DFT results

compound & space group & case & method & remark & result \\
\hline
trigonal BaLa₂Co(10-10) surface & P-3m1, no. 164 & d_slab = 10.5 Å & MACE-MPA-0 (machine-learned potential) & - & surface energy 0.45 J/m2 \\
orthorhombic Cu₁₂GaGe₃ & Fmm2, no. 42 & - & PBEsol & - & computed band gap 0.00 eV \\
monoclinic cobalt ditelluride (CoTe₂) & C2/m, no. 12 & (100) face, d_slab = 9.6 Å & MS-PBEl & doubtful: it includes the strain energy of another functional's geometry & surface energy 0.50 J/m2 \\
rhombohedral SnGe₃Si₁₀ & R3m, no. 160 & In on the Si site (InSi) (site 7 of 10), 1 out of 30 & r2SCAN & - & density of states within about 0.4 eV of the Fermi level 0.102 states/eV per atom \\
tetragonal VIr₈(110) surface & I4/mmm, no. 139 & d_slab = 11.4 Å & HSEsol & - & density of states within about 0.2 eV of the Fermi level 0.835 states/eV per atom \\
Mn3CuSn2S8 & R3m & neutral Cu-on-S antisite (4-fold site), 28-atom cell, from the pure elements & PBEsol & - & formation energy 3.23 eV \\
monoclinic MgTl₂Cl₄(001) surface & C2/m, no. 12 & d_slab = 15.1 Å & vdW-DF-C09 & - & computed smallest direct gap 3.748 eV \\
Zr3Ta2AlC2 & P3m1 & (11-20) surface, 4.7 Å film & HSE06 & - & density of states within about 0.2 eV of the Fermi level 0.544 states/eV per atom \\
monoclinic Hf₃SnO₈ & C2/m, no. 12 & neutral Hf-site vacancy (VHf) (site 1 of 2), supercell of 36 atoms & PBEsol & - & computed widest gap near the Fermi level 2.904 eV; computed gap between filled and empty levels 0.000 eV \\
hexagonal BaAuCu & P-6m2, no. 187 & neutral Au on the Cu site (AuCu), 24-atom cell, chemical potentials of the pure elements & r2SCAN & - & formation energy -1.06 eV \\
NiAl2O4 & I41/amd & Sc substituting for Ni, 1 in 4 & r2SCAN & - & density of states within about 0.4 eV of the Fermi level 0.160 states/eV per atom; spin polarisation near the Fermi level -100 %; net spin moment of the cell 5 μB; largest spin moment on one atom 1.507 μB \\
tetragonal manganese mononitride & - & Mg on the Mn site (MgMn), 1 out of 16 & r2SCAN+rVV10 & - & substitution energy -0.90 eV \\
orthorhombic Cd₂ZnSeTe₂(100) surface & Cmc2₁, no. 36 & d_slab = 6.6 Å & rMS-RPBEl & - & electron affinity 3.54 eV \\
SnO2 & P-3m1 & sheet, 1 layer & r2SCAN & doubtful & hole mass (harmonic mean over directions) 3.420 m_e \\
cubic AuIn₂(311) surface & Fm-3m, no. 225 & d_slab = 7.9 Å & r2SCAN & - & mean distance to the nearest neighbour 2.765 Å; distance between the film's outermost nuclei 6.717 Å; shortest distance between two atoms 2.723 Å \\
orthorhombic magnesium silicide (Mg₂Si) & Pnma, no. 62 & (001) face, d_slab = 12.0 Å & optB86b-vdW & - & work function 3.76 eV \\
Sc2Te3 & R-3 & (11-20) surface, 14.1 Å film & HSEsol & - & electron affinity 4.77 eV \\
Au2Sb & P63/mmc & (0001) surface, 8.6 Å film & rVV10 & doubtful: it includes the strain energy of another functional's geometry & surface energy 1.15 J/m2 \\
cubic Ru₉Zn₇Sb₈ & Fm-3m, no. 225 & As on the Sb site (AsSb) (4-fold site), 1 out of 8 & HSE06 & - & substitution energy 0.16 eV \\
triclinic LiMnAsO₅ & P-1, no. 2 & - & PBEsol+DMFT & - & largest lasting moment of a d shell in the paramagnet 2.916 μB; largest instantaneous moment of a d shell 3.112 μB \\
tetragonal dihafnium silicide (Hf₂Si) & I4/mcm, no. 140 & (100) face, d_slab = 9.8 Å & PBEsol & - & surface energy 2.83 J/m2 \\
Co3NiB4 & Cm & - & SevenNet-l3i5 (machine-learned potential) & - & transverse speed of sound in a polycrystal 3.671 km/s; elastic Debye temperature 618.9 K \\
orthorhombic Sc₂NiPtSe₇ & Imma, no. 74 & - & r2SCAN & - & volume 21.4 Å³/atom \\
MgMoN2 & P63/mmc & V substituting for Mo, 1 in 8 & BLYP & - & computed gap between filled and empty levels 0.000 eV \\
orthorhombic GaAlNAs(100) surface & Pmn2₁, no. 31 & d_slab = 6.9 Å & HSE06 & - & computed band gap 2.11 eV \\
orthorhombic LaCeCuO₄ & Cmcm, no. 63 & - & PBEsol & - & formation energy -2.79 eV/atom \\
BaRh2Zn2 & I4/mmm & (100) surface, 6.7 Å film & HISS & - & density of states within about 0.2 eV of the Fermi level 0.323 states/eV per atom \\
orthorhombic MgVO₃ & Cmcm, no. 63 & Ga on the Mg site (Ga(Mg)), 1 out of 6 & r2SCAN & - & net spin moment of the cell 7 μB; largest spin moment on one atom 1.418 μB \\
tetragonal GdCu₂Si₂(100) surface & I4/mmm, no. 139 & d_slab = 4.0 Å & r2SCAN & doubtful & density of states within about 0.2 eV of the Fermi level 0.378 states/eV per atom \\
monoclinic Hf₄Nb₂C₃N₃ & P2/m, no. 10 & neutral Hf-site vacancy (VHf) (site 1 of 2), supercell of 24 atoms & HISS & - & density of states within about 0.4 eV of the Fermi level 0.213 states/eV per atom \\
tetragonal LaTiAlGe₂(100) surface & I-4m2, no. 119 & d_slab = 8.1 Å & r2SCAN & - & surface energy 1.39 J/m2 \\
orthorhombic SrCa₃Pd₄P₄ & Pmm2, no. 25 & - & r2SCAN & doubtful: the cell and its end members may not have kept one structure & energy of mixing from CaPdP and SrPdP in the Pmc21 structure 12.63 meV/atom \\